* C6H20FeN14O8 [P-1]: r²SCAN+rVV10 ratio of bulk modulus to shear modulus 2.53, longitudinal speed of sound 4.54 km s⁻¹, transverse speed of sound 2.31 km s⁻¹, average sound velocity 2.59 km s⁻¹, Debye temp. 369 K, κ_L,min 1.2 W/m·K
* C4H6CdO2S4 [No. 15]: r²SCAN+rVV10 ratio of bulk modulus to shear modulus 1.79, longitudinal speed of sound 3.52 km s⁻¹, transverse speed of sound 1.99 km s⁻¹, average sound velocity 2.22 km s⁻¹, Debye temp. 281 K, κ_L,min 0.76 W/m·K
* Bi3Zn2Ta3O14 [No. 166]: DFT-r2SCAN ratio of bulk modulus to shear modulus 2.13, longitudinal speed of sound 5.57 km s⁻¹, transverse speed of sound 2.99 km s⁻¹, average sound velocity 3.34 km s⁻¹, Debye temp. 425 K, κ_L,min 1.2 W/m·K
* Ca2TiO4 [Pnma]: DFT-r2SCAN ratio of bulk modulus to shear modulus 2.01, longitudinal speed of sound 6.99 km s⁻¹, transverse speed of sound 3.83 km s⁻¹, average sound velocity 4.27 km s⁻¹, Debye temp. 518 K, κ_L,min 1.4 W/m·K
* TaVSe4 [No. 12]: r²SCAN+rVV10 (remark: metallic, and in good metals electrons carry most of the heat) ratio of bulk modulus to shear modulus 1.42, longitudinal speed of sound 3.22 km s⁻¹, transverse speed of sound 1.94 km s⁻¹, average sound velocity 2.15 km s⁻¹, Debye temp. 229 K, κ_L,min 0.51 W/m·K
* TiCu4ZnIn2 [No. 123]: DFT-r2SCAN (remark: metallic, and in good metals electrons carry most of the heat) ratio of bulk modulus to shear modulus 2.89, longitudinal speed of sound 4.57 km s⁻¹, transverse speed of sound 2.22 km s⁻¹, average sound velocity 2.50 km s⁻¹, Debye temp. 302 K, κ_L,min 0.83 W/m·K
* C6H16N2O6 [No. 4]: r²SCAN+rVV10 ratio of bulk modulus to shear modulus 2.82, longitudinal speed of sound 4.70 km s⁻¹, transverse speed of sound 2.31 km s⁻¹, average sound velocity 2.59 km s⁻¹, Debye temp. 386 K, κ_L,min 1.3 W/m·K
* La5Si2Bi [No. 140]: DFT-r2SCAN (remark: metallic, and in good metals electrons carry most of the heat) ratio of bulk modulus to shear modulus 2.15, longitudinal speed of sound 3.55 km s⁻¹, transverse speed of sound 1.90 km s⁻¹, average sound velocity 2.12 km s⁻¹, Debye temp. 201 K, κ_L,min 0.41 W/m·K
* ZnGa6Sn [No. 2]: DFT-r2SCAN (remark: metallic, and in good metals electrons carry most of the heat) ratio of bulk modulus to shear modulus 2.75, longitudinal speed of sound 3.68 km s⁻¹, transverse speed of sound 1.82 km s⁻¹, average sound velocity 2.04 km s⁻¹, Debye temp. 227 K, κ_L,min 0.57 W/m·K
* V3MoB4 [No. 25]: DFT-r2SCAN (remark: metallic, and in good metals electrons carry most of the heat) ratio of bulk modulus to shear modulus 1.26, longitudinal speed of sound 9.72 km s⁻¹, transverse speed of sound 6.04 km s⁻¹, average sound velocity 6.66 km s⁻¹, Debye temp. 942 K, κ_L,min 2.7 W/m·K
* ordered In0.125Al0.875N [No. 8]: DFT-r2SCAN ratio of bulk modulus to shear modulus 1.70, longitudinal speed of sound 9.51 km s⁻¹, transverse speed of sound 5.46 km s⁻¹, average sound velocity 6.06 km s⁻¹, Debye temp. 812 K, κ_L,min 2.3 W/m·K
* La5Ge2Sb [No. 140]: DFT-r2SCAN (remark: metallic, and in good metals electrons carry most of the heat) ratio of bulk modulus to shear modulus 1.80, longitudinal speed of sound 3.63 km s⁻¹, transverse speed of sound 2.05 km s⁻¹, average sound velocity 2.28 km s⁻¹, Debye temp. 216 K, κ_L,min 0.43 W/m·K
* La8Rh5Cu [No. 82]: DFT-r2SCAN (remark: metallic, and in good metals electrons carry most of the heat) ratio of bulk modulus to shear modulus 3.81, longitudinal speed of sound 3.18 km s⁻¹, transverse speed of sound 1.40 km s⁻¹, average sound velocity 1.58 km s⁻¹, Debye temp. 159 K, κ_L,min 0.38 W/m·K
* Ca2Sn [Pnma]: DFT-r2SCAN ratio of bulk modulus to shear modulus 1.68, longitudinal speed of sound 4.12 km s⁻¹, transverse speed of sound 2.37 km s⁻¹, average sound velocity 2.63 km s⁻¹, Debye temp. 247 K, κ_L,min 0.49 W/m·K
* C7H14Br2O3 [Pmn21]: r²SCAN+rVV10 ratio of bulk modulus to shear modulus 2.20, longitudinal speed of sound 2.89 km s⁻¹, transverse speed of sound 1.54 km s⁻¹, average sound velocity 1.72 km s⁻¹, Debye temp. 236 K, κ_L,min 0.71 W/m·K
* BaFe2Nb4O14 [No. 2]: r²SCAN+U ratio of bulk modulus to shear modulus 1.85, longitudinal speed of sound 4.36 km s⁻¹, transverse speed of sound 2.44 km s⁻¹, average sound velocity 2.72 km s⁻¹, Debye temp. 315 K, κ_L,min 0.78 W/m·K